First-principles data

At the r2SCAN level, B6 Co2 Ni1 Y2 (Cmmm, #65) shows an absorption of a small sphere in water (400 to 700 nm) of 18 μm²/μm³ and an absorption of a small sphere in water (700 to 1350 nm) of 4.2 μm²/μm³.

According to r2SCAN, Ga1 Ni4 Y1 (P-6m2, #187) has an absorption of a small sphere in water (400 to 700 nm) of 20 μm²/μm³ and an absorption of a small sphere in water (700 to 1350 nm) of 4.2 μm²/μm³.

At the r2SCAN level, HfCo4Au (F-43m) shows an absorption of a small sphere in water (400 to 700 nm) of 15 μm²/μm³ and an absorption of a small sphere in water (700 to 1350 nm) of 4.4 μm²/μm³.

At the r2SCAN level, Mo1 Zn1 (P21/m, #11) shows an absorption of a small sphere in water (400 to 700 nm) of 9.9 μm²/μm³ and an absorption of a small sphere in water (700 to 1350 nm) of 4.4 μm²/μm³.

At the r2SCAN level, Eu3 Ga2 (C2/c, #15) shows an absorption of a small sphere in water (400 to 700 nm) of 24 μm²/μm³ and an absorption of a small sphere in water (700 to 1350 nm) of 6.3 μm²/μm³.

At the r2SCAN level, Pd5PtIn2 (Pbam) shows an absorption of a small sphere in water (400 to 700 nm) of 15 μm²/μm³ and an absorption of a small sphere in water (700 to 1350 nm) of 4.5 μm²/μm³.

According to r²SCAN+rVV10, As3 La6 Sb1 Se2 (C2/m, #12) has an absorption of a small sphere in water (400 to 700 nm) of 9.3 μm²/μm³ and an absorption of a small sphere in water (700 to 1350 nm) of 12 μm²/μm³.

At the r2SCAN level, ordered Ba0.5Sr0.5Al2 (F-43m, #216) shows an absorption of a small sphere in water (400 to 700 nm) of 17 μm²/μm³ and an absorption of a small sphere in water (700 to 1350 nm) of 4.9 μm²/μm³.

According to r2SCAN, LaRhAl4 (Cmcm) has an absorption of a small sphere in water (400 to 700 nm) of 17 μm²/μm³ and an absorption of a small sphere in water (700 to 1350 nm) of 4.5 μm²/μm³.

According to r2SCAN, Ga3 Ni4 Sc2 (Cmce, #64) has an absorption of a small sphere in water (400 to 700 nm) of 19 μm²/μm³ and an absorption of a small sphere in water (700 to 1350 nm) of 5.3 μm²/μm³.

According to r2SCAN, Ge1 Pd1 Sc2 (P21/m, #11) has an absorption of a small sphere in water (400 to 700 nm) of 19 μm²/μm³ and an absorption of a small sphere in water (700 to 1350 nm) of 4.7 μm²/μm³.

At the r2SCAN level, C2 Hf4 S1 Sb1 (P-6m2, #187) shows an absorption of a small sphere in water (400 to 700 nm) of 19 μm²/μm³ and an absorption of a small sphere in water (700 to 1350 nm) of 4.9 μm²/μm³.

According to r2SCAN, Y4Mg3Co (P4/mmm) has an absorption of a small sphere in water (400 to 700 nm) of 21 μm²/μm³ and an absorption of a small sphere in water (700 to 1350 nm) of 7.1 μm²/μm³.

At the r2SCAN level, Au1 Ge3 Y2 (Fmmm, #69) shows an absorption of a small sphere in water (400 to 700 nm) of 15 μm²/μm³ and an absorption of a small sphere in water (700 to 1350 nm) of 4.6 μm²/μm³.

According to r2SCAN, LaPd2Sb2 (I4/mmm) has an absorption of a small sphere in water (400 to 700 nm) of 20 μm²/μm³ and an absorption of a small sphere in water (700 to 1350 nm) of 6.4 μm²/μm³.

According to r²SCAN+rVV10, Y6Ge2AsTe3 (C2/m) has an absorption of a small sphere in water (400 to 700 nm) of 13 μm²/μm³ and an absorption of a small sphere in water (700 to 1350 nm) of 4.1 μm²/μm³.

According to r2SCAN, Au3 Mg1 Zn2 (P4/mmm, #123) has an absorption of a small sphere in water (400 to 700 nm) of 9.6 μm²/μm³ and an absorption of a small sphere in water (700 to 1350 nm) of 2.5 μm²/μm³.

At the r2SCAN level, Hf6 Ni2 S1 (C2/m, #12) shows an absorption of a small sphere in water (400 to 700 nm) of 15 μm²/μm³ and an absorption of a small sphere in water (700 to 1350 nm) of 5.7 μm²/μm³.

At the r2SCAN level, C1 Ir1 V2 (R-3m, #166) shows an absorption of a small sphere in water (400 to 700 nm) of 9.9 μm²/μm³ and an absorption of a small sphere in water (700 to 1350 nm) of 3.4 μm²/μm³.

At the r2SCAN level, Al2 Au3 In1 Pd3 (P-62m, #189) shows an absorption of a small sphere in water (400 to 700 nm) of 21 μm²/μm³ and an absorption of a small sphere in water (700 to 1350 nm) of 4.7 μm²/μm³.

According to r2SCAN, Cu4 Hf2 Sc1 Si4 (Immm, #71) has an absorption of a small sphere in water (400 to 700 nm) of 11 μm²/μm³ and an absorption of a small sphere in water (700 to 1350 nm) of 5.0 μm²/μm³.

At the r2SCAN level, Ag5 Ca2 Pt5 (Pmmm, #47) shows an absorption of a small sphere in water (400 to 700 nm) of 19 μm²/μm³ and an absorption of a small sphere in water (700 to 1350 nm) of 4.7 μm²/μm³.

According to r2SCAN, Zn2InGa4 (Immm) has an absorption of a small sphere in water (400 to 700 nm) of 4.1 μm²/μm³ and an absorption of a small sphere in water (700 to 1350 nm) of 1.3 μm²/μm³.

At the r2SCAN level, Ca1 Ir1 Sn1 (P-62m, #189) shows an absorption of a small sphere in water (400 to 700 nm) of 19 μm²/μm³ and an absorption of a small sphere in water (700 to 1350 nm) of 4.5 μm²/μm³.